We ran the study of doping limits (r2SCAN+rVV10, against HSE06's band edges) on KAg3Te2 [C2/m] and found that its upper limit of the Fermi level under n-type doping, measured down from the CBM is 0.22 eV and its p-type pinning level E_pin − E_VBM is -0.30 eV. We ran the study of doping limits (r2SCAN, against HSE06's band edges) on tetragonal ordered Hg0.75Cd0.25S [I-42m] and found that its upper limit of the Fermi level under n-type doping, measured down from the CBM is -0.86 eV, its p-type pinning level E_pin − E_VBM is 0.28 eV and its larger of the doping-limit offsets E_C − E_lim(n) and E_lim(p) − E_V is 0.28 eV. When SrNb2O4 [Pbcm] is calculated with the study of doping limits (r2SCAN, against HSE06's band edges), the upper limit of the Fermi level under n-type doping, measured down from the CBM is 0.36 eV, the p-type pinning level E_pin − E_VBM is -1.84 eV and the lower of the n-type and p-type doping limits is -1.84 eV. When tetragonal Mg2SnGeP4 [I-4] is calculated with the study of doping limits (r2SCAN, against HSE06's band edges), the upper limit of the Fermi level under n-type doping, measured down from the CBM is 0.40 eV and the p-type pinning level E_pin − E_VBM is 0.65 eV. We ran the study of doping limits (r2SCAN, against HSE06's band edges) on orthorhombic TiGeO4 [Cmmm] and found that its upper limit of the Fermi level under n-type doping, measured down from the CBM is -0.73 eV, its p-type pinning level E_pin − E_VBM is 0.98 eV and its lower of the n-type and p-type doping limits is -0.73 eV. When rhombohedral Ca3Nb2O8 [R-3m] is calculated with the study of doping limits (r2SCAN, against HSE06's band edges), the upper limit of the Fermi level under n-type doping, measured down from the CBM is 0.87 eV and the p-type pinning level E_pin − E_VBM is 2.25 eV. We ran the study of doping limits (r2SCAN+rVV10, against HSE06's band edges) on In3AsS3 [Cm] and found that its upper limit of the Fermi level under n-type doping, measured down from the CBM is -0.098 eV. We ran the study of doping limits (r2SCAN, against HSE06's band edges) on monoclinic Ag2In2Se3S [C2] and found that its upper limit of the Fermi level under n-type doping, measured down from the CBM is -0.25 eV and its p-type pinning level E_pin − E_VBM is 0.01 eV.